Computed values

1. DyMnGe3 in P6_3/mmc, no. 194: GGA-PBE a 6.104 Å, unit-cell parameter c 5.591 Å
2. TaNb2N3 in Cm, no. 8, under biaxial strain of -1.5% in the (001) plane: GGA-PBE a 7.604 Å, cell length b 2.913 Å, unit-cell parameter c 5.928 Å, mass density 10.57 g/cm^3, average distance from each atom to its closest neighbor 2.202 Å, shortest bond length from N to its first coordination sphere 2.199 Å